{"formula": "(001)-oriented polar orthorhombic Hf0.5Zr0.5O2 (space group Pca2_1) between short-circuited (110)-oriented molybdenum electrodes", "case": "8 cation planes thick, ordered alloy, bcc Mo strained to fit the film, abrupt single-domain model, polarization counted from cubic fluorite, with 1 O added for each outermost cation at its top interface, polarized away from the top interface, at the interface that the polarization points toward", "xc": "r²SCAN+rVV10", "remark": "not checked against measurements; the film reconstructed here", "area-normalised count of contacts from film oxygen to electrode molybdenum [per nm²]": 11.4, "minimum O(film)–Mo(electrode) interatomic distance d_min [Å]": 2.10, "average O(film)–Mo(electrode) contact distance [Å]": 2.17, "area-normalised count of contacts from film hafnium to electrode molybdenum [per nm²]": 13.9, "minimum Hf(film)–Mo(electrode) interatomic distance d_min [Å]": 2.79, "average Hf(film)–Mo(electrode) contact distance [Å]": 3.28}